Within PBEsol, LiLaVAs2 in Pmmm (no spin) is found to have a volume of 18.6 Å³/atom.